Relaxed structures from a DFT study of an In dangling bond (backed by two P and one O) near the interface of Al2O3 on In-terminated InP(001)

They can include metastable forms and reference structures, such as a clean host or a free molecule. Learned potentials proposed many of the starting structures, and made any amorphous part.

A reaction's end (Al58FHIn56O98P48), relaxed in HSE06:
262
Lattice="11.8136 0 0 0 11.8136 0 0.3338 0.4991 31.6408" pbc="T T T"
In 6.432 5.707 0.018
In 0.51 0.134 0.072
O 7.868 10.82 0.101
In 8.983 3.061 0.159
In 2.744 3.316 0.24
In 11.487 6.312 0.177
In 6.072 0.029 0.432
In 8.916 9.224 0.902
In 2.931 9.096 0.987
P 4.514 4.745 1.572
P 7.415 1.771 1.708
P 10.286 4.652 1.706
P 1.535 1.712 1.828
P 1.355 7.423 1.849
P 7.313 7.481 1.778
P 10.633 10.774 1.864
P 4.546 10.637 2.043
In 8.964 0.304 3.213
In 11.817 3.199 3.193
In 5.898 3.267 3.154
In 3.056 6.078 3.224
In 8.843 6.093 3.264
In 0.038 9.114 3.322
In 2.971 0.33 3.389
In 5.972 8.989 3.371
P 1.535 4.628 4.693
P 7.375 4.642 4.747
P 10.354 7.586 4.723
P 7.492 10.574 4.692
P 4.53 1.781 4.751
P 10.363 1.778 4.755
P 4.415 7.587 4.788
P 1.543 10.565 4.798
In 5.991 0.23 6.178
In 11.836 0.256 6.202
In 2.996 3.195 6.222
In 8.877 3.207 6.234
In 5.935 6.129 6.235
In 11.876 6.129 6.173
In 8.917 9.093 6.207
In 2.994 9.101 6.275
P 1.517 1.714 7.689
P 7.426 1.705 7.704
P 4.458 4.664 7.712
P 10.384 4.681 7.681
P 1.502 7.606 7.701
P 7.42 7.631 7.684
P 4.499 10.592 7.689
P 10.378 10.576 7.686
In 2.997 0.238 9.161
In 8.909 0.232 9.172
In 5.947 3.19 9.17
In 11.85 3.194 9.159
In 2.984 6.139 9.175
In 8.91 6.161 9.153
In 5.949 9.102 9.171
In 11.839 9.095 9.164
P 4.467 1.72 10.641
P 10.387 1.712 10.646
P 1.493 4.683 10.649
P 7.429 4.689 10.63
P 4.476 7.606 10.641
P 1.497 10.581 10.631
P 7.428 10.571 10.647
P 10.379 7.616 10.656
In 11.849 0.234 12.145
In 5.972 0.266 12.107
In 2.975 3.198 12.093
In 8.921 3.223 12.094
In 5.963 6.151 12.139
In 2.952 9.065 12.07
In 8.886 9.079 12.118
In 11.844 6.145 12.159
P 4.448 10.551 13.477
P 1.498 1.762 13.591
P 7.449 1.774 13.57
P 10.381 4.649 13.639
P 4.46 4.656 13.578
P 1.502 7.641 13.631
P 7.46 7.598 13.643
P 10.329 10.564 13.6
In 3.023 0.236 14.934
In 5.952 9.178 14.98
In 8.899 0.291 15.059
In 5.911 3.172 15.062
In 2.962 6.091 15.057
In 11.745 9.055 15.101
In 11.859 3.205 15.162
In 8.932 6.099 15.159
P 4.584 7.562 16.426
P 1.411 10.71 16.388
P 4.609 1.499 16.464
P 7.246 10.792 16.469
P 10.448 1.616 16.631
P 7.38 4.616 16.625
P 1.507 4.715 16.617
P 10.442 7.498 16.7
In 2.869 8.983 17.459
In 8.769 9.137 17.537
In 3.013 2.973 17.666
In 8.816 2.984 17.982
In 6.273 6.454 17.997
In 0.356 0.409 18.201
O 1.385 7.822 18.374
In 6.025 0.377 18.468
In 11.98 6.07 18.48
F 10.052 4.558 18.642
O 7.259 8.125 18.602
O 1.501 2.024 18.792
O 7.797 1.48 19.116
O 4.416 3.288 19.165
O 2.647 10.039 19.301
O 8.604 10.234 19.363
O 4.278 0.646 19.745
O 3.458 5.996 19.667
Al 1.256 8.886 19.752
O 5.614 10.25 19.813
O 0.761 4.605 19.943
Al 7.113 9.3 19.932
Al 4.615 4.784 20.012
O 6.108 5.769 19.981
O 11.385 9.318 20.012
O 11.518 11.768 20.096
Al 1.111 2.916 20.252
Al 10.082 10.64 20.333
Al 3.932 10.798 20.296
O 11.652 6.918 20.638
Al 4.346 2.194 20.748
Al 7.957 1.422 20.94
O 11.383 2.461 20.987
O 6.23 2.147 21.104
Al 3.087 6.772 21.138
O 2.22 8.263 21.11
O 2.585 2.9 21.247
O 9.508 0.444 21.323
Al 0.433 5.494 21.411
O 7.125 8.22 21.386
Al 6.186 6.689 21.543
Al 10.912 8.32 21.515
O 8.525 3.071 21.637
O 4.744 3.981 21.597
O 9.522 9.541 21.62
Al 11.345 0.791 21.794
O 3.131 10.618 21.964
Al 10.243 3.251 22.123
Al 6.658 3.655 22.107
O 2.104 5.631 22.14
O 4.529 6.892 22.146
O 7.292 11.941 22.117
O 4.259 1.122 22.336
O 10.905 4.877 22.412
O 1.212 0.89 22.541
Al 3.038 4.052 22.601
O 6.895 5.414 22.558
O 9.809 7.373 22.647
Al 2.119 9.223 22.615
Al 8.422 8.557 22.691
O 0.301 9.023 22.685
Al 5.937 1.039 22.796
Al 8.926 11.495 22.997
Al 2.823 12.105 22.985
O 10.818 11.441 23.193
O 10.941 2.28 23.434
O 6.488 2.643 23.544
Al 10.206 6.007 23.654
O 1.573 3.707 23.766
O 2.856 8.084 23.783
O 4.114 4.731 23.872
O 8.496 9.968 23.864
Al 1 2.018 23.951
Al 3.78 6.543 23.965
O 7.553 7.691 24.033
Al 11.738 10.202 23.973
O 8.792 1.092 24.144
Al 7.196 5.993 24.25
O 1.753 10.31 24.222
O 2.752 1.212 24.531
O 8.89 5.18 24.455
O 6.121 0.412 24.574
O 11.676 6.345 24.602
Al 7.292 1.717 24.784
Al 1.139 5.085 24.872
O 5.26 6.812 24.886
Al 10.239 1.634 25.102
Al 2.367 8.954 25.243
Al 8.132 8.948 25.298
O 12.023 1.417 25.409
Al 4.986 4.585 25.402
O 6.734 4.749 25.422
O 2.576 5.929 25.387
O 10.962 9.557 25.414
O 6.321 9.56 25.599
O 9.406 7.583 25.759
Al 8.463 4.12 25.91
Al 11.326 7.757 25.877
O 10.163 3.314 25.981
Al 3.652 1.404 26.055
O 4.558 2.98 26.131
Al 5.372 8.153 26.062
Al 6.046 11.243 26.057
O 7.782 2.483 26.23
O 1.211 8.306 26.377
O 3.694 8.744 26.36
O 9.693 0.463 26.494
O 0.997 4.277 26.456
O 4.54 11.831 26.735
O 8.56 9.72 26.896
Al 10.237 10.517 26.883
Al 0.715 0.974 26.996
O 4.462 5.329 27.031
Al 2.581 5.082 27.146
Al 11.374 3.589 27.247
O 11.063 6.537 27.208
Al 9.298 6.642 27.243
O 12.03 11.175 27.243
O 2.355 1.437 27.301
O 6.531 7.454 27.26
O 8.616 5.047 27.446
O 6.902 12.083 27.412
Al 8.39 1.289 27.591
Al 2.569 8.084 27.746
Al 4.775 3.647 27.893
O 11.509 1.993 28.048
O 1.899 6.424 28.111
Al 5.523 6.326 28.278
Al 7.642 8.859 28.256
O 3.035 3.789 28.369
O 10.794 9.426 28.42
O 4.129 7.553 28.541
Al 5.36 12.179 28.532
O 4.853 2.079 28.627
O 6.128 4.626 28.646
Al 12.061 6.133 28.565
O 6.084 9.681 28.649
O 8.528 2.682 28.748
O 8.821 7.474 28.666
O 11.652 4.429 28.825
Al 0.386 10.37 28.774
Al 3.034 1.923 28.932
Al 7.852 4.256 28.916
O 1.977 9.528 28.85
O 9.188 12.137 29.046
O 3.665 11.945 29.325
Al 10.642 1.224 29.422
Al 5.153 8.553 29.573
Al 9.996 8.403 29.676
O 11.459 7.108 29.821
O 8.47 9.548 29.755
O 11.773 11.712 29.906
O 6.076 7.08 29.951
Al 3.006 10.505 29.961
Al 8.013 11.208 29.983
O 6.422 12.041 30.023
O 1.714 2.144 30.143
Al 0.552 3.491 30.18
O 8.091 4.823 30.631
O 10.884 2.493 30.726
O 4.147 9.373 30.711
H 4.257 3.037 30.862
O 1.266 4.726 31.21
O 10.357 8.444 31.43
O 2.107 10.845 31.425
